Calculated properties

Compound  System  Functional  Remark  Result
gas-phase dissociation SiH3(dmp) → SiH2(dmp) + H  dmp: 3-dimethylaminopropyl  CCSD(T)//ωB97X-D3(BJ)  not checked against measurements  dissociation energy at 0 K 3.85 eV
low-density amorphous InGaZnO4 (5.24 g/cm³)  O atom (bonded to 2 Ga and 1 Zn; 3.12 Å from the defect) at an O vacancy holding two H (charge +2; as one H on metal and a hydroxyl; the missing O was bonded to 2 In and 1 Ga; nearest metals Ga at 1.8 Å, In at 2.3 Å, In at 2.4 Å, Ga at 3.2 Å and In at 3.4 Å)  r²SCAN  not checked against measurements; a learned potential made the glass; without the cell's charged background, about 0.2 eV higher per unit of positive charge; with the core hole its sign may differ  initial-state O 1s core-level binding energy shift relative to the O average in the defect-free film 0.21 eV; O 1s binding energy shift without final-state effects, relative to the same atom in the absence of the defect 0.63 eV
2L α-In2Se3 (AbBcA/BaCcB, tetrahedral sides outward)  under +4% biaxial strain, stacking listed bottom to top, anions in uppercase  HSE06 on r²SCAN+rVV10 geometries  not checked against measurements  electrostatic potential offset Δφ of the upper layer relative to the lower (averaged over atomic positions) 3.8 mV
amorphous In-Ga-Zn oxide (In:Ga:Zn = 1:1:4)  O atom (neighbours Zn at 1.91 Å (which has 5 O), Zn at 1.96 Å (4 O), In at 2.06 Å (5 O); 2.45 Å from the defect) at interstitial H (charge 0; as H on metal; nearest metals Zn at 1.7 Å, Zn at 2.0 Å, Zn at 3.0 Å, Zn at 3.2 Å and In at 3.3 Å)  LAK on r²SCAN geometries  a learned potential made the glass; the structure isn't a minimum in HSE06; this form is never the stable one in HSE06  contact hyperfine parameter for O-17 -38.3 MHz; oxygen-17 principal hyperfine parameter A of smallest magnitude -25.3 MHz; principal value of A(¹⁷O) with the second-largest magnitude -25.4 MHz; principal value of A(¹⁷O) with the largest magnitude -64.2 MHz
two-atom system of uncharged La and Hf in free space  zero of energy at infinitely separated atoms, lowest electronic state obtained  scalar-relativistic MP2  not checked against measurements  interaction potential at an internuclear distance of 0.4 Å 8580.7 eV; interaction potential at an internuclear distance of 0.7 Å 1308.9 eV; interaction potential at an internuclear distance of 0.8 Å 771.8 eV; interaction potential at an internuclear distance of 0.9 Å 474.5 eV; interaction potential at an internuclear distance of 1 Å 299.4 eV
AlCl3/a-SiO2 (dried surface, strained exposed Si, 1.4 free OH nm⁻²)  molecular adsorption, coverage 0.69 nm⁻²  r²SCAN+rVV10  one small patch, and a learned potential made the glass; the surface is metastable, as it has a lower form; at best metastable, as a reacted form is lower in r2SCAN+rVV10  shortest Al-O bond length between adsorbate and surface 1.91 Å; largest change in Al-Cl bond length on adsorption 0.050 Å
amorphous In-Zn-O with In:Zn = 1:2  In atom (bonded to 6 O; 3.71 Å from the defect) at an O vacancy holding two H (charge 0; as two H on metals; the missing O was bonded to 4 In; nearest metals In at 2.3 Å, In at 2.6 Å, In at 2.6 Å, In at 2.8 Å and Zn at 3.0 Å)  r²SCAN  not checked against measurements; a learned potential made the glass; with the core hole its sign may differ  initial-state In 1s core-level binding energy shift relative to the In average in the defect-free film 0.05 eV; In 1s binding energy shift without final-state effects, relative to the same atom in the absence of the defect -0.08 eV
surface reaction N2H4* + I* ⟶ NH2NH* + HI* on the Mo(111) slab  -  optB88-vdW//rev-vdW-DF2  the same calculation in rev-vdW-DF2 missed its lab check  E_a relative to separately adsorbed reactants 2.38 eV
amorphous phase of In-Ga-Zn-O with 2:2:1 cation stoichiometry  O atom (bonded to 3 In; 2.68 Å from the defect) at interstitial H (charge -1; as H on metal; nearest metals Zn at 1.6 Å, In at 2.1 Å, Ga at 2.7 Å, In at 2.8 Å and In at 3.3 Å)  LAK on r²SCAN geometries  such values missed their lab check; a learned potential made the glass; usually not the lowest form at this charge; includes a lasting rearrangement of the glass  nuclear quadrupole coupling constant C_Q of ¹⁷O 5.33 MHz
polar o-HfO2 (Pca21) with 12.5% Al on the cation sublattice, 3.12% compensating vacancies on the O sublattice and sequential dopant filling of neighboring cation planes normal to the a axis  unstrained Hf28Al4O62 supercell  r²SCAN  not checked against measurements  cell parameter a 5.264 Å; b 4.996 Å; lattice constant c 5.055 Å
baddeleyite-type HfO2  Te substitutional on O (Te_O), at the O site with 4 Hf neighbors (average distance 2.20 Å), spin moment 0 μB in the +4 charge state and 1 μB in the +3 charge state  DD-r²SCAN  it has rearranged away from the named sites; one charge is never the lowest (negative U); an unsure charge correction  mass-weighted atomic displacement between the relaxed +4 and +3 charge states 3.87 amu^½ Å; peak atomic displacement for the +4/+3 charge-state pair 0.26 Å
(2×1)-reconstructed Si0.5Ge0.5(100) surface with each dimer atom terminated by one chlorine atom  etch step (*Ge)SiCl3 + *Ge-Cl → *Ge-*Ge + SiCl4(g), where the two that stay were already bonded before the step (SiCl4 leaving, with a neighbour's Cl; once the site has reacted with 2 HCl), initial d(Si-Cl) = 2.03, 2.03, 2.04 Å and d(Si-Ge) = 2.43 Å at the reacting Si, 2.43 Å bond broken, cell area 1.22 nm²  HSE06-D3(BJ)//r²SCAN+rVV10 with a ωB97M-V cluster correction  r2SCAN+rVV10 missed its lab check on barriers; includes the strain of a crowded layer; one random arrangement of the alloy  activation energy 1.34 eV
2×1-reconstructed Si(100) slab with both atoms of every dimer singly H-terminated  Si atom (bonded to 3 H) of intact adsorbed SiH2, areal coverage of 0.85 per square nanometer  r²SCAN+rVV10  at best metastable, as a reacted form is lower  shortest Si–H bond length 1.52 Å; maximum Si–H bond length 1.63 Å; height relative to the topmost heavy atom of the surface before adsorption 2.1 Å
HfO2/SiO2 on Si(001) (model 2)  Si atom (bonded to 1 O at 1.72 Å and 2 Si at 2.40 Å; 0.0 Å from the defect's centre; 0.2 Å into the Si from the Si/SiO2 interface at the channel's upper face) at a Si dangling bond (backed by two Si and one O) (charge -1; 0.2 Å into the Si from the Si/SiO2 interface at the channel's upper face) in a stack  r²SCAN ΔSCF on HSE06 geometries  atoms' shifts narrowly missed their lab check; one small model of the interface; the frozen core made Si's shifts 12% too large in test molecules  ΔE_B(Si 2p) referenced to the mean E_B inside the Si without the defect -0.47 eV
an O vacancy with added N near the interface of amorphous HfO2 on amorphous In3GaZn2O8  6.4 Å into the amorphous In3GaZn2O8 from interface 1  HSE06  one site in one model; a lower structure may be missing; includes a wider rearrangement of the stack; not checked against measurements  binding energy with respect to atomic N (positive = exothermic binding), q = +2 → +2 1.64 eV; binding energy of N relative to a free N atom (positive if bound), Fermi level at the VBM of amorphous In3GaZn2O8 2.78 eV; binding energy E_b referenced to an isolated N atom, positive for a bound state, for the Fermi level at the middle of the amorphous In3GaZn2O8 band gap 1.65 eV
reaction BaCl(g) → Ba(g) + Cl(g)  -  B2GP-PLYP-D3(BJ)//ωB97X-D3(BJ)  not checked against measurements  dissociation energy at 0 K 4.67 eV
elementary step SiHF3* + * → SiHF2* + F* on Rh(111)  -  harmonic transition-state theory on RPBE//rev-vdW-DF2  it probably has a faster way to split; DFT didn't follow the whole path; the reactant is unbound in this method, so this means little  log₁₀ of the forward rate constant k_f (s⁻¹) at 200 °C -0.8; log₁₀ of the forward rate constant k_f (s⁻¹) at 300 °C 1.5; log₁₀ of the forward rate constant k_f (s⁻¹) at 400 °C 3.0
hydroxylated wurtzite ZnO(0001), with 5.6 bridging OH per nm²  surface Zn atom (bonded to 3 O, and to O of the adsorbate; 1.3 Å below the adsorbate-free surface's top heavy atom; Zn-O 1.96 to 1.98 Å, Zn-adsorbate O 2.06 Å) beside intact adsorbed acetic acid, coverage 0.92 per nm²  r²SCAN on r²SCAN+rVV10 geometries  the slab has an unscreened polarization field; at best metastable, as a reacted form is lower; a bond of the surface opens  net Bader charge of the zinc atom in the ground state 1.30 e; Bader charge on Zn in the core-hole state, including the charge of the hole 1.88 e
gaseous MoH2F  name: fluorodihydridomolybdenum  ωB97X-D3(BJ)  -  charge on the Mo atom from Hirshfeld population analysis (HPA) 0.57 e; Hirshfeld atomic charge of each H -0.15 e; charge on the F atom from Hirshfeld population analysis (HPA) -0.28 e; Hirshfeld spin population on the Mo atom 2.88; Hirshfeld spin density on each hydrogen atom 0.02; Hirshfeld spin population on the F atom 0.09
beta-Ga2O3  interstitial O (O_i), charge +1, spin 1/2, about C1 symmetry, nucleus: Ga with 4 O at 1.79 to 2.05 Å, 2.39 Å from the atom with the most spin  HSE06  -  nuclear quadrupole coupling constant (NQCC) of gallium-69 77.3 MHz; EFG asymmetry parameter η 0.18; ∫(ρ↑ − ρ↓) dV over the atom's Voronoi cell -0.002 electrons; spin-up minus spin-down s occupation in the atom's PAW sphere -0.001 electrons; integrated p spin density inside the atomic PAW sphere -0.002 electrons
clean NiAl(110)  surface Ni atom (bonded to 6 Al and 4 Ni, and to 2 Si of the adsorbate; 0.1 Å above the adsorbate-free surface's top heavy atom) beside intact adsorbed Si2H6, areal coverage of 1.08 per square nanometer  r²SCAN on r²SCAN+rVV10 geometries  partly dissociated, with a bond stretched by over 18%  net Bader charge of the nickel atom in the ground state -1.56 e; Bader charge on Ni in the core-hole state, including the charge of the hole -0.74 e
SiO2 on Si(001) under 1.5% biaxial compression  Si dangling bond (backed by three Si, a centre of the Pb family) near the interface, 0.9 angstroms inside the silicon from interface 1  HISS  one site in one model; one charge is only metastable; the same calculation in HSE06 failed its lab check  +1/0 trap level above the silicon valence band edge -0.01 eV
interstitial H near the interface of amorphous Al2O3 on amorphous InGa3Zn2O8  1.9 Å into the amorphous Al2O3 from interface 1, bonded to 1 O at charge +1, bonded to 1 Ga at charge -1  HSE06  one site in one model; the H stays a proton, with its electrons on the stack's own atoms; this method missed its lab check  69Ga isotropic hyperfine interaction at the main spin-bearing atom, charge state 0 3837.2 MHz
4H-SiC  Pt substitutional on Si (Pt_Si), minimum-energy configuration at every charge state  DD-r²SCAN  not checked against measurements  V_rel (q = +1, E_F = VBM) 6.1 Å^3; relaxation volume for q = +1, E_F at the CBM 6.6 Å^3; slope of defect formation energy vs. (001) biaxial tensile strain, charge state +1, Fermi level at VBM -130 meV/%; ∂E_form/∂ε for [100] uniaxial loading with free lateral relaxation, tensile strain positive, charge +1, Fermi energy at the VBM -52 meV/%